Task: estimate the PBEsol on r2SCAN+rVV10 geometries result for a wurtzite Al$_{0.67}$Sc$_{0.33}$N(0001) capacitor with short-circuited Mo(110) electrodes (8 cation planes thick, ordered alloy with zigzag chains of the rarer cation, bcc Mo strained to fit the film, abrupt single-domain model, with 1 N removed and 1 O added for each outermost cation at its top interface, polarized away from the top interface) (remark: the same calculation in HSE06 missed its lab check).
Answer: n-type Schottky barrier with polarisation pointing away from the interface 0.77 eV, electron SBH at the interface on the head side of the polarization vector 1.20 eV, depth of the valence-band maximum below the electrode Fermi level (P away from the interface) 2.15 eV and hole barrier height for polarization directed toward the interface 1.72 eV